Formula  Symmetry  System  Functional  Remark  Result
A-lanthana  -  F incorporated on the O sublattice neighboring a vacant La site, charge -3, spin 1/2, on the O site with 4 La at a mean 2.39 Å, about Cs symmetry, nucleus: La with 7 O at 2.33 to 2.70 Å, 3.87 Å from the atom with the most spin, mean of 2 alike  DD-PBE0 on HSE06 geometries  -  Voronoi spin population of the atom 0.005 electrons
monoclinic HfO2  P21/c  F on O's site next to Nb on Hf's site, charge 0, spin 1, on the O site with 3 Hf at a mean 2.08 Å, about C1 symmetry, nucleus: Hf with 7 O at 2.02 to 2.26 Å, 3.92 Å from the atom with the most spin  HSE06  -  Voronoi spin population of the atom 0.011 electrons; d-orbital spin population in the atom's PAW sphere 0.010 electrons
beta-Si3N4  P63/m  Al on Si's site next to Si on N's site, charge +1, spin 1/2, on the N site with 3 Si at a mean 1.73 Å, about C1 symmetry, nucleus: Si with 4 N at 1.71 to 1.76 Å, 4.13 Å from the atom with the most spin  DD-PBE0 on HSE06 geometries  this charge is never the stable one  Voronoi spin population of the atom 0.008 electrons
monoclinic zirconium dioxide  -  La incorporated on the Zr sublattice neighboring Ti incorporated on the Zr sublattice, charge 0, spin 1/2, about C1 symmetry, nucleus: O with 3 Zr at 2.06 to 2.14 Å, 2.68 Å from the atom with the most spin  r²SCAN on HSE06 geometries  a lower, rearranged state exists  Voronoi spin population of the atom 0.032 electrons
diamond cubic Si  Fd-3m  S on Si's site, charge +1, spin 1/2, about Td symmetry, nucleus: Si with 4 Si at 2.35 to 2.36 Å, 4.5 Å from the atom with the most spin, mean of 6 alike  r²SCAN on HSE06 geometries  -  Voronoi spin population of the atom 0.000 electrons
4H-silicon carbide  P6$_{3}$mc  Ti incorporated on the Si sublattice neighboring the C self-interstitial, 4H polytype, charge +1, spin 1/2, on the quasi-cubic site of Si, about Cs symmetry, nucleus: Si with 4 C at 1.86 to 1.93 Å, 4.54 Å from the atom with the most spin  HSE06  this charge is never the stable one  Voronoi spin population of the atom 0.019 electrons; PAW-sphere s spin population of the atom 0.004 electrons; local p-channel spin population (PAW-sphere projection) 0.009 electrons; d-orbital spin population in the atom's PAW sphere 0.004 electrons
C (carbon)  Fd$\bar{3}$m  substitutional Tc impurity, charge +1, spin 1, about Td symmetry, nucleus: Tc with 12 C at 1.84 to 2.58 Å, part of the defect and with the most spin  HSE06  -  Voronoi spin population of the atom 1.580 electrons; PAW-sphere s spin population of the atom 0.012 electrons; local p-channel spin population (PAW-sphere projection) -0.005 electrons; d-orbital spin population in the atom's PAW sphere 1.516 electrons; f-orbital spin population in the atom's PAW sphere -0.001 electrons
diamond-cubic germanium  Fd$\bar{3}$m  interstitial Mn, at the measured lattice, charge +1, spin 2, about C3v symmetry, nucleus: Ge with 4 Ge at 2.43 to 2.51 Å and 1 Mn at 2.59 Å, 2.59 Å from the atom with the most spin, mean of 3 alike  r²SCAN on HSE06 geometries  -  Voronoi spin population of the atom 0.023 electrons
rutile titanium dioxide  P4$_{2}$/mnm  Tc incorporated on the Ti sublattice, charge +2, spin 1/2, about C2 symmetry, nucleus: Ti with 6 O at 1.93 to 2.07 Å, 3.63 Å from the atom with the most spin, mean of 4 alike  HSE06  -  Voronoi spin population of the atom 0.007 electrons; PAW-sphere s spin population of the atom 0.001 electrons; local p-channel spin population (PAW-sphere projection) 0.001 electrons; d-orbital spin population in the atom's PAW sphere 0.006 electrons
HfZrO$_{4}$ (HZO)  Pc  F incorporated on the O sublattice neighboring La incorporated on the Zr sublattice, polar orthorhombic phase, Hf and Zr in alternate (001) planes, charge -1, spin 1/2, on the O site with 1 Hf and 2 Zr at a mean 2.11 Å, about C1 symmetry, nucleus: Hf with 7 O at 2.06 to 2.23 Å, 3.38 Å from the atom with the most spin  r²SCAN on HSE06 geometries  this charge is never the stable one  Voronoi spin population of the atom 0.024 electrons
zinc blende GeSi  -  Se incorporated on the Si sublattice, an ordered alloy, charge +1, spin 1/2, about Td symmetry, nucleus: Ge with 4 Si at 2.40 Å, 7.69 Å from the atom with the most spin, mean of 12 alike  r²SCAN on HSE06 geometries  -  Voronoi spin population of the atom 0.003 electrons
zinc-blende GaAs  F-43m  Ga on As's site next to N on As's site, charge 0, spin 1, about Cs symmetry, nucleus: Ga with 3 As at 2.44 to 2.45 Å and 1 Ga at 2.59 Å, 2.59 Å from the atom with the most spin, mean of 2 alike  DD-PBE0 on HSE06 geometries  the ground state is unsure  Voronoi spin population of the atom 0.218 electrons
HfSiO$_{4}$ (hafnium silicate)  I4$_{1}$/amd  La incorporated on the Hf sublattice neighboring Ti incorporated on the Hf sublattice, charge +1, spin 1, about C1 symmetry, nucleus: Hf with 8 O at 2.04 to 2.29 Å, 8.56 Å from the atom with the most spin  HSE06  -  Voronoi spin population of the atom -0.013 electrons; PAW-sphere s spin population of the atom -0.001 electrons; local p-channel spin population (PAW-sphere projection) -0.001 electrons; d-orbital spin population in the atom's PAW sphere -0.013 electrons
wurtzite aluminum nitride  -  Hf incorporated on the Al sublattice neighboring a vacant N site, charge +1, spin 1/2, about Cs symmetry, nucleus: Hf with 4 N at 2.04 to 2.88 Å, part of the defect and with the most spin  PBEsol on HSE06 geometries  -  Voronoi spin population of the atom 0.330 electrons
zinc blende gallium phosphide  -  Si incorporated on the Ga sublattice neighboring a vacant P site, charge -1, spin 1/2, about C1 symmetry, nucleus: Ga with 3 P at 2.40 to 2.55 Å and 1 Ga at 2.69 Å, 3.45 Å from the atom with the most spin  PBEsol on HSE06 geometries  a lower, rearranged state exists  Voronoi spin population of the atom 0.047 electrons
antiferrodistortive STO  -  Mn incorporated on the Ti sublattice, charge -2, spin 5/2, about Ci symmetry, nucleus: Ti with 6 O at 1.81 to 2.03 Å, 3.88 Å from the atom with the most spin, mean of 4 alike  r²SCAN on HSE06 geometries  some of the distortion may be the host's own  Voronoi spin population of the atom 0.044 electrons